| crystal | functional | remark | result |
|---|---|---|---|
| OsZr–a-HfO₂ interface | r²SCAN with HSE06 band edges | a learned potential made the glass; doubtful | p-type barrier height 4.24 eV |
| junction between Ge₀.₉₃₇₅Si₀.₀₆₂₅ and Si on a (110) Si substrate | HSE06 + SOC | - | Ec(Si) - Ec(Si₀.₀₆₂₅Ge₀.₉₃₇₅) -0.139 eV; Ev(Si₀.₀₆₂₅Ge₀.₉₃₇₅) - Ev(Si) 1.00 eV; computed bandgap of Ge0.9375Si0.0625 0.257 eV; computed bandgap of Si 1.12 eV |